First-principles data

When the initial uptake of trimethylaluminium after the inhibitor (dimethylamino)trimethylsilane (100 Pa; a layer with a one-molecule gap in each cell wherever it stays) on clean (111) surface of copper in comparison with amorphous SiO2 bearing 4.1 OH per square nanometer (precursor supplied at 10 Pa) is calculated with transition-state theory on r²SCAN+rVV10 (no better than guessing on published processes) (remark: this method missed its lab check on sticking probabilities; first steps on ideal surfaces, not a film's selectivity; one patch of a glass that a learned potential made; the limits are for a further step that takes 1 s or no time; the slab has a lower form; this approach missed its lab check on selectivity; uptake on Cu(111) may be too high; uptake on SiO2 is rough), the lower bound on the uptake rate on Cu(111) relative to that on SiO2 at 150 °C, as log10 is 0.0, the lower bound on the uptake rate on Cu(111) relative to that on SiO2 at 250 °C, as log10 is 0.3, the upper end of the range of log10(rate on Cu(111) / rate on SiO2) for uptake at 150 °C is 2.6 and the upper end of the range of log10(rate on Cu(111) / rate on SiO2) for uptake at 250 °C is 3.3.